Simulation summary

gaseous ZnCl(O2CH), name: chloro(formato)zinc by CCSD(T)//ωB97X-D3(BJ) (remark: not checked against measurements) -> vertical ionization potential 11.45 eV, IE_ad (rearranged cation structure) 10.94 eV, adiabatic electron affinity (AEA) 0.90 eV, vertical detachment energy of the anion 2.25 eV